NbAl (Cmmm, No. 65) by r²SCAN (remark: doubtful: the result may have an error that comes from the set-up or the analysis) => mean first-shell distance ⟨R⟩ for the Nb site 2.920 Å